PBEsol on HSE06 geometries run on 4H-SiC (space group P63mc), As on Si's site next to Ti on Si's site, 4H polytype, charge 0, spin 1/2, on the hexagonal site of Si and the quasi-cubic site of Si, about Cs symmetry, nucleus: C with 2 Si at 1.86 Å, 1 As at 1.89 Å and 1 Ti at 2.13 Å, 2.13 Å from the atom with the most spin finished: carbon-13 contact hyperfine coupling = -6.72 MHz, dipolar part of the ¹³C hyperfine interaction, (A∥ − A_iso)/2 = 0.87 MHz, atomic spin population (Voronoi partitioning) = 0.025 electrons